| compound | space group | functional | result |
|---|---|---|---|
| Mg₁₂In₅Ga₂ intermetallic | C2/m, monoclinic | DFT-r2SCAN | 5s orbital population per In atom (occupied states) 1.5; centre of gravity of the occupied In 5s states with respect to the Fermi energy -5.43 eV; 5p orbital population per In atom (occupied states) 3.0; centre of gravity of the occupied In 5p states with respect to the Fermi energy -2.78 eV; 4s orbital population per Ga atom (occupied states) 1.7; centre of gravity of the occupied Ga 4s states with respect to the Fermi energy -6.17 eV |
| In4Ga5Sn2 | P2/m | DFT-r2SCAN | ⟨q_Bader⟩(In) 0.18 e; ⟨q_Bader⟩(Ga) -0.13 e; ⟨q_Bader⟩(Sn) -0.04 e |
| Cd₃SeF₄ | Cc, monoclinic | DFT-r2SCAN | Se-site Vzz -3.29 ×10²¹ V/m²; quadrupole asymmetry parameter for selenium 0.86 |
| MnIr₅ intermetallic | Amm2, orthorhombic | DFT-r2SCAN | ħω_p 4.61 eV; rms Fermi velocity ⟨v_F²⟩^(1/2) 3.53 ×10⁵ m/s; electrical resistivity times electron MFP 8.85 ×10⁻¹⁶ Ω m²; lowest plasma frequency ωp 3.60 eV; largest principal plasma frequency 5.42 eV; resistivity–mean free path product along the best axis 7.09 ×10⁻¹⁶ Ω m² |
| zinc nickel palladium oxide ZnNiPdO₄ | Imma, orthorhombic | r2SCAN+U | Curie–Weiss temperature -13 K |
| Pu | P6₃/mmc, hexagonal | DFT-r2SCAN | distance between nearest plutonium atoms 3.26 Å |
| Co₃(PO₄)₂·H₂O | P2₁/c, monoclinic | r2SCAN+U | 3d orbital population per Co atom (occupied states) 7.2; DOS-weighted average of E − E_VBM over occupied Co 3d states -2.63 eV; 1s orbital population per H atom (occupied states) 0.4; DOS-weighted average of E − E_VBM over occupied H 1s states -7.62 eV; 3p orbital population per P atom (occupied states) 1.0; DOS-weighted average of E − E_VBM over occupied P 3p states -6.03 eV |
| europium technetium hydride Eu₂TcH₆ | Fm3̄m, cubic | DFT-r2SCAN | calculated band gap in the semiconducting spin channel 2.46 eV |
| TaNiAu intermetallic | Imm2, orthorhombic | DFT-r2SCAN | imaginary part of the interband dielectric function at 0.5 eV 12; imaginary part of the interband dielectric function at 0.75 eV 18; imaginary part of the interband dielectric function at 1 eV 22; imaginary part of the interband dielectric function at 1.25 eV 27; imaginary part of the interband dielectric function at 1.5 eV 18; imaginary part of the interband dielectric function at 2 eV 20 |
| FeBeSi | I4mm | DFT-r2SCAN | electron DOS mass mde 3.7 m₀; effective density of states in the conduction band at 300 K 1.8e+20 cm⁻³; energy separation to the next conduction band 1.66 eV; hole mass 0.42 m₀; hole density-of-states effective mass 1.2 m₀; effective density of states for holes at T = 300 K 3.2e+19 cm⁻³ |
| HfNbIr₆ intermetallic | P4/mmm, tetragonal | DFT-r2SCAN | E_form -0.78 eV per atom |
| AcMgGeI | R3̄m, rhombohedral | r2SCAN+rVV10 | electron effective mass m* 0.58 m₀ |
| Ba₃In₁₁ intermetallic | Immm, orthorhombic | DFT-r2SCAN | elastic tensor component C44 13.0 GPa; elastic tensor component C55 22.8 GPa; elastic tensor component C66 21.5 GPa |
| Ca₆Ag₅Bi intermetallic | Immm, orthorhombic | DFT-r2SCAN | atomic volume 25.9 Å^3/atom |
| Mg₂ZnSeS₂ | Cmc2₁, orthorhombic | DFT-r2SCAN | c-axis hole effective mass 1.0 m₀; hole effective mass along b 2.3 m₀; effective mass of holes in the a direction 3.0 m₀ |
| TaNb₃Zn₈ intermetallic | P3m1, trigonal | DFT-r2SCAN | 5d orbital population per Ta atom (occupied states) 4.5; centre of gravity of the occupied Ta 5d states with respect to the Fermi energy -1.41 eV; 4d orbital population per Nb atom (occupied states) 4.8; centre of gravity of the occupied Nb 4d states with respect to the Fermi energy -1.37 eV; 3d orbital population per Zn atom (occupied states) 9.9; centre of gravity of the occupied Zn 3d states with respect to the Fermi energy -7.28 eV |
| Sc2BrCl3 | C2/m | r2SCAN+rVV10 | intralayer electron effective mass 1.7 m₀; electron DOS mass mde 7.7 m₀; effective density of states in the conduction band at 300 K 5.4e+20 cm⁻³; gap to the next-higher conduction band in the same spin channel 0.00 eV; hole mass 4.4 m₀; in-plane effective mass of holes 3.9 m₀ |
| BiAsO₃ | P2₁/c, monoclinic | r2SCAN+rVV10 | elastic shear modulus 29.2 GPa; Young's modulus (Y) 69.9 GPa; Poisson's ratio 0.20; mass density 7.38 g/cm³; bulk modulus −V(∂P/∂V) 36.4 GPa; universal elastic anisotropy index 0.69 |
| manganese iron silicide MnFeSi₂ | P4/mmm, tetragonal | DFT-r2SCAN | mean Bader basin volume V_Bader of Mn 10.3 Å^3; mean Bader basin volume V_Bader of Fe 10.9 Å^3; mean Bader basin volume V_Bader of Si 10.2 Å^3 |
| SrLa₅Zn₄ intermetallic | P4/mmm, tetragonal | DFT-r2SCAN | bulk modulus 34 GPa |
| potassium tin selenide K₄Sn₃Se₈ | Ccce, orthorhombic | r2SCAN+rVV10 | electron effective mass m* 0.53 m₀ |
| C16H12Br2N4O | Fdd2 | r2SCAN+rVV10 | mean Bader basin volume V_Bader of C 10.1 Å^3; mean Bader basin volume V_Bader of H 5.4 Å^3; mean Bader basin volume V_Bader of O 19.9 Å^3; mean Bader basin volume V_Bader of N 14.4 Å^3; mean Bader basin volume V_Bader of Br 32.2 Å^3 |
| K₂CN₄O₅ | P2₁/c, monoclinic | r2SCAN + spin-orbit coupling | spin splitting of the valence band 0.00 meV; coefficient α of the SOC-induced valence-band spin splitting 0.00 eV Å; energy separation of the spin-split conduction bands 0.00 meV; conduction-band spin-splitting constant α 0.00 eV Å |
| Pr₁₂Pt₇In intermetallic | I4/mcm, tetragonal | DFT-r2SCAN | Pr 5d partial density of states at the Fermi level per eV per Pr atom 0.91; Pt 5d partial density of states at the Fermi level per eV per Pt atom 0.12; In 5s partial density of states at the Fermi level per eV per In atom 0.025; In 5p partial density of states at the Fermi level per eV per In atom 0.52 |